Calculated properties

hydroxylated m-ZrO2(-111), bridging OH coverage 4.5 nm⁻², bis(ethylcyclopentadienyl)ruthenium adsorbed on a full inhibitor layer of aniline (bound by aniline + OH* → C6H6N* + H2O; 2.3 per nm²), less one molecule per cell,, 1.33 nm² supercell / r²SCAN+rVV10 / shortest distance from the molecule's H to the surface's Zr 2.82 Å / height of the precursor's Ru above the undisturbed layer's top heavy atom 0.5 Å / net Bader charge of the adsorbed molecule 0.00 e
gas-phase reaction IrCl(CO)2 → Ir(CO)2 + Cl / a collision-limit estimate on ωB97M(2)//PBE0-D3(BJ) (remark: not checked against measurements; spin-orbit coupling is treated only roughly) / log10 of an upper bound on the high-pressure rate constant in s⁻¹ (200 °C) -26.9 / log10 of an upper bound on the high-pressure rate constant in s⁻¹ (300 °C) -19.4 / log10 of an upper bound on the high-pressure rate constant in s⁻¹ (400 °C) -14.2
H/Si(111) surface, H-covered everywhere but the reaction site, reaction GeCl4(g) → GeCl3* + Cl* (dissociative adsorption) at two neighbouring top atoms (bare Si and bare Si), 1.15 nm² surface cell / r²SCAN+rVV10 / length of the new Ge-Si bond in the product 2.41 Å / length of the new Cl-Si bond in the product 2.08 Å
amorphous InGaZnO4 (a-InGaZnO4), Ga atom (bonded to 4 O; 3.91 Å from the defect) at an O vacancy (charge 0; the missing O was bonded to 3 In and 1 Ga; nearest metals In at 1.7 Å, In at 2.2 Å, Ga at 2.2 Å, In at 2.3 Å and Ga at 3.5 Å) / HSE06 on r²SCAN geometries (remark: such values missed their lab check; a learned potential made the glass; it may ionize in a larger cell) / quadrupole coupling C_Q of ⁷¹Ga 20.2 MHz
Mo(CO)(ads) on Mo(111) / r²SCAN+rVV10//rev-vdW-DF2 (remark: the same calculation in rev-vdW-DF2 missed its lab check) / formation energy (against Mo(s), CH4(g), H2O(g) and H2(g)) 1.28 eV
the reaction Al(acac)(CH3)* → Al(CH3)* + acac* on Co(0001), acac: acetylacetonate / rev-vdW-DF2 (remark: this method puts whole depositions too far uphill) / reaction energy (each species adsorbed separately) 0.80 eV
O_i point defect near the interface of a-HfO2 on a-InGaZnO4, 1.8 Å into the amorphous HfO2 from interface 1, bonded to 3 Hf at charge +2, bonded to 1 Ga + 2 Hf + 1 In at charge -2, Fermi level at the VBM of amorphous InGaZnO4, against O2 molecules / HISS (remark: one site in one model; the defect moves or rebonds away from this site; not checked against measurements) / formation energy (charge +1) -1.25 eV / formation energy (charge 0) 0.57 eV / formation energy (charge -1) 4.16 eV
the gas-phase ligand exchange MoO2I2 + Zn(C2H5)2 → MoO2(C2H5)I + Zn(C2H5)I / CCSD(T)//ωB97X-D3(BJ) (remark: not checked against measurements) / reaction enthalpy at 298 K -56.3 kJ/mol
subsurface P interstitial in Al(111), P in its lowest-energy position at 2.15–4.3 Å depth, 2.0 atoms nm⁻² / RPBE on rescaled rev-vdW-DF2 geometries (remark: the same calculation in rev-vdW-DF2 missed its lab check on pure metals; a host atom moved far off its site; metastable, as a structure with a displaced host atom lies lower) / absorption energy (P taken from gaseous PH3 minus 3/2 H2, negative if exothermic) 1.53 eV / energy relative to P on the surface 2.22 eV
N vacancy in a stack of amorphous ZrO2 sandwiched between TiN(001) electrodes, with an excess of 5.2 O per nm², N = 8.6×10¹³ cm⁻², inside the electrode at 4.3 Å from interface 1, first shell of 6 Ti / HSE06 (remark: one site in one model; only its sign was checked against measurements) / shift of the electron barrier (positive if the effective work function rises) 0.03 eV
gas-phase dissociation GaMe(OAc)⁻ → Ga(OAc) + CH3⁻ / ωB97M-V//ωB97X-D3(BJ) (remark: not checked against measurements) / dissociation energy at 0 K 2.49 eV
gas-phase DEA pathway of Sb(SiH3)2 with Sb(SiH3)⁻ as the ionic fragment and SiH3 as the neutral fragment / CCSD(T)//ωB97X-D3(BJ) (remark: not checked against measurements) / thermochemical threshold energy at 0 K 0.64 eV
In0.5Ga0.5As (110) surface, otherwise clean, reaction CH3* + H* → CH4(g) (recombinative desorption) at two bonded surface atoms (Ga-CH3 and As-H), 1.46 nm² surface cell / RPBE//r²SCAN+rVV10 (remark: not checked against measurements; one random arrangement of the alloy) / reaction energy (to the separated products) -0.74 eV / reaction energy (to the adsorbed products, before desorption) -0.62 eV / desorption energy of the gaseous product -0.12 eV
gas-phase reaction In(tfac) → In + tfac, tfac: trifluoroacetylacetonato / a collision-limit estimate on CCSD(T)//PBE0-D3(BJ) (remark: not checked against measurements; spin-orbit coupling is treated only roughly) / log10 of an upper bound on the high-pressure rate constant in s⁻¹ (200 °C) -25.8 / log10 of an upper bound on the high-pressure rate constant in s⁻¹ (300 °C) -18.4 / log10 of an upper bound on the high-pressure rate constant in s⁻¹ (400 °C) -13.1
Mo(110)/a-Al2O3/Mo(110) MIM structure with 6.2 added oxygen atoms per nm², O atom (bonded to 3 Al at 1.95 to 2.02 Å and 2 Mo at 2.41 to 2.50 Å; 2.7 Å from the defect's centre; 2.2 Å into the amorphous Al2O3 from the electrode's outer plane) at an O vacancy (1.2 Å outside the electrode's outer plane) in a stack / PBEsol ΔSCF on r²SCAN geometries (remark: atoms' shifts narrowly missed their lab check; one small model of the interface; the stack has a lower, rebuilt form; the shift's zero is unsure by a few tenths of an eV) / core-level O 1s binding-energy shift (relative to the mean line 3 to 5.5 Å from the metal in the amorphous Al2O3 without the defect) -1.19 eV / initial-state part of the O 1s shift (relative to the mean line 3 to 5.5 Å from the metal in the amorphous Al2O3 without the defect) 0.03 eV / final-state (screening) part of the O 1s shift (relative to the mean line 3 to 5.5 Å from the metal in the amorphous Al2O3 without the defect) -1.22 eV
MoS2(bottom)/WS2(middle)/MoS2(top) trilayer in AbA BaB AbA registry, registry given bottom first, anions in caps, strained to a shared lattice constant a / LDA (remark: not checked against measurements; the LDA lacks long-range dispersion) / interlayer binding energy (per interface) 12.77 meV/Å²
α-gallium nitride, P_Ga center / r2SCAN / distance from the P atom to its nearest neighbour, N (charge +2) 1.70 Å / displacement of the P atom from the lattice site (charge +2) 0.00 Å
isolated neutral Ne–Rb atom pair, lowest-energy spin-unrestricted solution found / scalar-relativistic r²SCAN / expectation value of S² (1.1 Å apart) 0.75 / expectation value of S² (1.2 Å apart) 0.75 / expectation value of S² (1.3 Å apart) 0.75 / expectation value of S² (1.4 Å apart) 0.75 / expectation value of S² (1.5 Å apart) 0.75 / expectation value of S² (1.6 Å apart) 0.75
gaseous CH3NC(CH3)NCO, 10 Pa in 100 Pa of N2 / unimolecular rate theory on CCSD(T)//PBE0-D3(BJ) (remark: the same calculation in ωB97M-V missed its lab check on main-group rates; faster routes may be missing) / log10 of the total one-step unimolecular decomposition rate in s⁻¹ (100 °C) -11.6 / log10 of the total one-step unimolecular decomposition rate in s⁻¹ (200 °C) -6.1 / log10 of the total one-step unimolecular decomposition rate in s⁻¹ (300 °C) -2.6 / log10 of the total one-step unimolecular decomposition rate in s⁻¹ (400 °C) -0.1 / temperature at which the total one-step unimolecular decomposition rate reaches 0.01 s⁻¹ 320 °C
HfF4(100) with one added HfF4 unit, reaction Hf(PMe3)2* + 4 F* → HfF4(PMe3)2(g) at the added Hf atom (originally bonded to 6 F), 1.52 nm² cell / rev-vdW-DF2//r²SCAN+rVV10 (remark: not checked against measurements; a state may be metastable) / desorption energy of the etch product 2.38 eV
BC* dissociation into B* and C* on Ir(111) / harmonic transition-state theory on optB88-vdW//rev-vdW-DF2 (remark: the same calculation in rev-vdW-DF2 missed its lab check on barriers) / log10 of the forward rate constant in s⁻¹ (200 °C) 3.0 / log10 of the forward rate constant in s⁻¹ (300 °C) 4.8 / log10 of the forward rate constant in s⁻¹ (400 °C) 6.0 / log10 of the backward rate constant in s⁻¹ (300 °C, per site at unit coverages) 1.8
am-HfO2 with 6.7 F per nm² of surface, reaction Hf(Me2amd)* + F* + H(Me2amd)(g) → Hf(Me2amd)2* + HF(g) (Me2amd = N,N'-dimethylacetamidinate) at a top Hf atom (originally bonded to 5 F and 1 O), 1.19 nm² surface cell / RPBE//r²SCAN+rVV10 (remark: not checked against measurements; a state may be metastable; crowded by its periodic images; one patch of a glass that a learned potential made; the surface is metastable, as it has a lower form) / reaction energy of the ligand's uptake 1.15 eV
TiN(111) with θ(O) = 1 at the next N sites and θ(H) = 1/3 on top of the O, reaction O-H* + MoF6 → O-MoF5* + HF, at a gas pressure of 10 Pa, in a 0.93 nm² simulation cell / transition-state theory on rev-vdW-DF2//r²SCAN+rVV10 (remark: this method missed its lab check on sticking probabilities; includes a rearrangement of the surface) / Arrhenius activation energy of the reaction from the adsorbed state (250 °C) 0.90 eV / log10 of the rate constant of the reaction from the adsorbed state in s⁻¹ (250 °C) 2.8
an adatom of Au on free-standing monolayer MoS2 (2H) under 2% biaxial compression / HSE06 (remark: not checked against measurements) / binding energy of the free neutral atom to the sheet (positive if bound) 0.43 eV
bare cubic TaN(100), distorted, N atom (in C2H6N; bonded to 2 C, and to Ta of the surface) of reacted SiMe3(NMe2) (split into C3H9Si (on N) and C2H6N (on Ta)), coverage 0.65 per nm² / RPBE ΔSCF on r²SCAN+rVV10 geometries (remark: not checked against measurements; the thin slab distorts; the surface is metastable, as it has a lower form; the slab is probably too thin, so it may be 0.4 eV off; other products may be lower) / core-level N 1s binding-energy shift (relative to N bonded to 2 C and Si in gaseous SiMe3(NMe2), after adding the adsorbate-free surface's work function) -2.40 eV
gaseous SiCl3⁻, singlet, anion of: silicon trichloride / ωB97X-D3(BJ) / zero-point energy 0.109 eV
B-tantala, Mn_Ta center / DD-RSH-CAM (remark: less sure for a partly filled d or f shell; a charge may not be stable; this method missed its lab check) / transition level above valence band (0/-1) 2.10 eV / transition level below conduction band (0/-1) 3.55 eV / transition level above valence band (-1/-2) 2.13 eV / transition level below conduction band (-1/-2) 3.53 eV
hydroxyl-terminated hexagonal La2O3(0001) with a surface OH density of 10.0 nm⁻², surface O atom (bonded to 4 La; 3.4 Å below the adsorbate-free surface's top heavy atom) beside the adsorbed product of the step O-H* + MoO2Cl2 → O-MoO2Cl* + HCl, surface concentration Γ = 0.83 nm⁻² / HSE06 ΔSCF on r²SCAN+rVV10 geometries (remark: its lab check passed, but had no case like this; one of several forms of this termination; the surface is metastable, as it has a lower form; the product may have lower forms; a little less sure, as it converged slowly) / core-level O 1s binding energy (from the vacuum level of the adsorbate-free surface, calibrated to one measured line) 531.41 eV
*SiHN(C(CH3)(NCH3))(CH3) dissociation to *Me-amd + *SiH on the Si termination of RhSi(011) (MnP-type cell with b < a < c), Me-amd: N,N'-dimethylacetamidinate / rev-vdW-DF2 (remark: not checked against measurements) / reaction energy (each species adsorbed separately) 0.37 eV
Ru(0001) surface carrying 4.0 adsorbed nitrogen atoms per nm², with no termination before adsorption, 0.76 nm² surface cell / rev-vdW-DF2//r²SCAN+rVV10 (remark: r2SCAN+rVV10 missed its lab check on level shifts) / work function 5.55 eV / change in work function from the unmodified surface 0.31 eV
gas-phase reaction CH2I2 → CHI2 + H / a collision-limit estimate on ωB97M(2)//PBE0-D3(BJ) (remark: not checked against measurements) / log10 of an upper bound on the high-pressure rate constant in s⁻¹ (200 °C) -27.5 / log10 of an upper bound on the high-pressure rate constant in s⁻¹ (300 °C) -19.7 / log10 of an upper bound on the high-pressure rate constant in s⁻¹ (400 °C) -14.2
tetragonal trinickel phosphide / RPBE//rev-vdW-DF2 (remark: not checked against measurements) / harmonic free energy of formation at 200 °C (from solid Ni and black phosphorus) -0.432 eV/atom / harmonic free energy of formation at 300 °C (from solid Ni and black phosphorus) -0.433 eV/atom / harmonic free energy of formation at 400 °C (from solid Ni and black phosphorus) -0.434 eV/atom